Li2Mg(SeO3)2 (space group P-3) by r2SCAN+rVV10 → mean electron effective mass 1.40 electron masses
BaAgSeI (space group R-3m) by r2SCAN+rVV10 → mean electron effective mass 0.38 electron masses
AgBiFe2O6(O2) (space group P1) by r2SCAN+U → mean electron effective mass 5.90 electron masses
Y2GeSe4 (space group Fd-3m) by r2SCAN+rVV10 → mean electron effective mass 0.58 electron masses
TlHgPS4 (space group P21/m) by r2SCAN+rVV10 → mean electron effective mass 0.58 electron masses
BiMgSc2O6 (space group R3) by r²SCAN → mean electron effective mass 6.20 electron masses
SmBr3 (space group Cmcm) by r2SCAN+rVV10 → mean electron effective mass 1.10 electron masses
KTi2Br6 (space group C2/m) by r2SCAN+U+rVV10 → mean electron effective mass 4.10 electron masses
CuN4H12I4 (space group C2/m) by r2SCAN+rVV10 → mean electron effective mass 2.80 electron masses
Ba2Np3S8 (space group C2/m) by r2SCAN+rVV10 → mean electron effective mass 11.00 electron masses
LiAgThSe3 (space group Cmcm) by r2SCAN+rVV10 → mean electron effective mass 1.20 electron masses
monoclinic perovskite BiScO3 by r²SCAN → mean electron effective mass 0.55 electron masses
HfTiO4 (space group Cmmm) by r²SCAN → mean electron effective mass 1.20 electron masses
ZnSnSi4O10 (space group P4/ncc) by r²SCAN → mean electron effective mass 7.30 electron masses
Mn3FeO8 (space group R-3m) by r2SCAN+U+rVV10 → mean electron effective mass 1.40 electron masses
CsK3Tl2Cl6 (space group C2/m) by r2SCAN+rVV10 → mean electron effective mass 1.10 electron masses